## diamond cubic Si in Fd-3m, Zn on Si's site next to a vacancy of Si, charge -2, spin 1, about C3v symmetry, nucleus: Si with 3 Si at 2.37 Å, with the most spin, mean of 3 alike
HSE06 results
remark: the isotropic part lacks core polarization
principal ²⁹Si hyperfine value (smallest in size): -220 MHz
principal ²⁹Si hyperfine value (middle in size): -221 MHz
principal ²⁹Si hyperfine value (largest in size): -274 MHz